Calculated properties

- ordered GeSe0.5S1.5 (space group Pmc21): PET-OMat-S (machine-learned potential) wavenumber of the lowest-lying optical phonon at the Brillouin zone centre (negative if imaginary) -37.59 cm⁻¹
- TaRuCo2 (space group I4/mmm): PET-OMat-S (machine-learned potential) wavenumber of the lowest-lying optical phonon at the Brillouin zone centre (negative if imaginary) 145.6 cm⁻¹
- SbScO3 (space group R3m): DFT-PBEsol wavenumber of the lowest-lying optical phonon at the Brillouin zone centre (negative if imaginary) 165.8 cm⁻¹, average high-frequency dielectric constant 4.872, onset energy of strong light absorption (abs. coeff. 10/μm) 3.624 eV, reflectance at 589 nm 17.08 %, refractive index at a wavelength of 589 nm 2.409, extinction coefficient at 589 nm 0.000
- RuNi12Ga3 (space group P4/mmm): MACE-MPA-0 (machine-learned potential) wavenumber of the lowest-lying optical phonon at the Brillouin zone centre (negative if imaginary) 73.39 cm⁻¹